DFT results

According to DFT (PBEsol), KTlLi4Nb2S8 (Pm, No. 6) has a ⟨dNN⟩ (Li site, 4-fold coordination) of 2.455 Å.

At the DFT (r2SCAN) level, cesium nickel fluoride (Cs2NiF5) (P4/mmm, No. 123) shows a cell volume per atom of 20.8 Å³ per atom.

According to DFT (LDA), NiGaSn (F-43m) has a heat of formation of -0.30 eV/atom.

At the HISS level, InAl3As2SbP (Pm) shows a computed band-gap energy of 1.62 eV.

According to DFT (PBEsol), Ag2CuAsTe4 (I-4, No. 82) (-1% biaxial strain in the (110) plane) has a wavenumber of the lowest-lying optical phonon at the Brillouin zone centre (negative if imaginary) of 24.59 cm^-1.

According to MACE-MPA-0 (machine-learned potential), Y2Si2O7 (Fd-3m) has a wavenumber of the lowest-lying optical phonon at the Brillouin zone centre (negative if imaginary) of 71.81 cm^-1.

At the DFT (PBEsol) level, barium nickel tin germanide (BaNiSnGe2) (I4mm, No. 107) shows a DOS near EF (about ±0.2 eV) of 0.392 states/eV per atom, a VRH shear modulus G of 41.22 GPa, a VRH Young's modulus of 104.4 GPa, an elastic stiffness coefficient c11 of 121.5 GPa, an elastic stiffness coefficient c12 of 53.33 GPa and an elastic stiffness coefficient c13 of 50.13 GPa.

At the r2SCAN+rVV10 level, NiPSe3 (C2/m, No. 12) (+3.6% biaxial strain in the (001) plane) (remark: not the ground state; without LO-TO splitting) shows a top zone-centre optical mode of 507 cm^-1.

According to r2SCAN+rVV10, Pb2Fe2OS2F2 (I4/mmm, No. 139) (-1% biaxial strain in the (001) plane) (remark: doubtful: the run may have ended in a false, metastable or unconverged electronic or spin state) has a computed band-gap energy of 0.00 eV.

According to DFT (r2SCAN), zinc lead bismuth arsenide (Zn2Pb2Bi3As) (C2, No. 5) (remark: without LO-TO splitting) has a top zone-centre optical mode of 229 cm^-1.

At the DFT (r2SCAN) level, potassium lithium cadmium sulfide (KLiCdS2) (P3m1, No. 156) shows a harmonic average of the effective mass of holes over crystal directions of 0.762 m_e.

At the hybrid DFT (HSE06) level, Rh5Zn intermetallic (P4/mmm, No. 123) shows a DOS near EF (about ±0.2 eV) of 0.817 states/eV per atom, a VRH shear modulus G of 126.9 GPa, a VRH Young's modulus of 324.4 GPa, an elastic stiffness coefficient c11 of 448.6 GPa, an elastic stiffness coefficient c12 of 119.1 GPa and an elastic stiffness coefficient c13 of 181.9 GPa.

According to DFT (r2SCAN), RbSrCaO6I (R3) has a heat of formation of -1.89 eV/atom.

At the rMS-RPBEl level, silver lanthanum fluoride (AgLaF4) (P4/mmm, No. 123) shows a heat of formation of -2.90 eV/atom.

At the HSE12s level, Ta6IrPd intermetallic (I4/mmm, No. 139) shows a computed band-gap energy of 0.00 eV.

According to HISS, ordered In0.5Ga0.5AsO4 (Immm, No. 71) has a CBM effective mass of 0.29 m_e.